Calculated properties

Compound  Symmetry  System  Theory  Result  experimental value
CuO2Ti  R-3m  +1.5% biaxial strain parallel to (0001)  PET-OMat-S (machine-learned potential)  energy relative to the unstrained cell 2.580 meV/atom; mean in-plane stress, positive in tension 2.342 GPa  -
O3RuTi  R3c  -  rSCAN  hole mass (harmonic mean over directions) 1.109 m_e  -
Cu4KSe3  P4/mmm  uniaxial [100] strain of +2.4%  GGA-PBEsol  density of states within about 0.2 eV of the Fermi level 0.400 states/eV per atom; energy relative to the unstrained cell 1.607 meV/atom; uniaxial stress, positive in tension 1.241 GPa  -
ordered Mg0.5Zn0.5O  C2/m  -  r2SCAN+rVV10  mean electron effective mass 0.29 m_e  -
Br6Cu2Mn  -  free-standing 2D crystal  GGA-PBEsol  ionization energy 5.76 eV  -
4H-carborundum  -  +0.5% biaxial strain parallel to (10-10)  GGA-PBEsol  lattice constant c 10.13 Å; density 3.190 g/cm³; mean distance to the nearest neighbour 1.887 Å; shortest distance from Si to its first shell of neighbours 1.886 Å; longest distance from Si to its first shell of neighbours 1.903 Å; strain normal to the (10-10) plane -0.169 %  unstrained SiC (4H, P63mc): a = 3.073, c = 10.05 Å, density = 3.211 g/cm³
ordered GeS0.6Se1.4  P3m1  -  rev-vdW-DF2  formation energy -0.16 eV/atom  -
ordered Sn0.5Si4.5C  P3  -  GLLB-SC  mean electron effective mass 0.30 m_e  -
B2OsV2  P4/mnc  -  GGA-PBE  formation energy -0.62 eV/atom  -
Re2SSe7W2  P3m1  -  rev-vdW-DF2  formation energy -0.38 eV/atom  -
MgPbSe2  P3m1  -  RPBE  calculated smallest direct gap 1.984 eV  -
D022 Al3Mo  -  -  GGA-PBE  density of states within about 0.2 eV of the Fermi level 0.788 states/eV per atom; mean Fermi velocity 2.997 10⁵ m/s  -